Calculated properties

gaseous TaOCl, name: chlorooxotantalum / ωB97M-V//ωB97X-D3(BJ) (remark: a ground state's spin is unsure; spin-contaminated; lacks the spin-orbit correction) / Ta 6s component of the MO emptied upon vertical ionization 46 % / Ta 5d component of the MO emptied upon vertical ionization 43 % / hole-orbital weight outside the occupied free-atom shells (vertical ionization) 6 % / r.m.s. radius of the orbital that loses an electron on vertical ionisation 1.6 Å
gaseous Ta(NtBu)(NEtMe), name: (tert-butylimido)(ethylmethylamido)tantalum / ωB97M-V//ωB97X-D3(BJ) / Ta 6s component of the MO emptied upon vertical ionization 57 % / Ta 5d component of the MO emptied upon vertical ionization 32 % / hole-orbital weight outside the occupied free-atom shells (vertical ionization) 6 % / r.m.s. radius of the orbital that loses an electron on vertical ionisation 1.8 Å
gaseous TaO2, name: tantalum dioxide / ωB97M-V//ωB97X-D3(BJ) / Ta 6s component of the MO emptied upon vertical ionization 59 % / Ta 5d component of the MO emptied upon vertical ionization 32 % / hole-orbital weight outside the occupied free-atom shells (vertical ionization) 6 % / r.m.s. radius of the orbital that loses an electron on vertical ionisation 1.6 Å
gaseous TaH, name: tantalum monohydride / ωB97M-V//ωB97X-D3(BJ) (remark: a ground state's spin is unsure) / Ta 6s component of the MO emptied upon vertical ionization 72 % / Ta 5d component of the MO emptied upon vertical ionization 22 % / r.m.s. radius of the orbital that loses an electron on vertical ionisation 1.8 Å
gaseous Ta(OEt), name: ethoxotantalum / ωB97M-V//ωB97X-D3(BJ) / Ta 6s component of the MO emptied upon vertical ionization 88 % / hole-orbital weight outside the occupied free-atom shells (vertical ionization) 7 % / r.m.s. radius of the orbital that loses an electron on vertical ionisation 1.9 Å